Calculated properties

When Ti(NMe2)4 adsorbed on bare Ru(0001) (coverage 0.99 per nm², intact) is calculated with r2SCAN+rVV10, the minimum Ti-Ru distance between adsorbate Ti and surface Ru is 2.77 angstrom, the minimum N-Ru distance between adsorbate N and surface Ru is 2.17 angstrom, the largest Ti-N bond length change upon adsorption is 0.153 angstrom, the largest C-H bond length change upon adsorption is 0.022 angstrom and the largest C-N bond length change upon adsorption is 0.019 angstrom.

When the TiBr4/RuAl(110) adsorption system with a bare substrate (coverage 1.00 per nm², intact) is calculated with vdW-DF2 (remark: partly dissociated, with a bond stretched by over 18%; at best metastable, as a reacted form is lower in r2SCAN+rVV10), the minimum Ti-Ru distance between adsorbate Ti and surface Ru is 2.19 angstrom.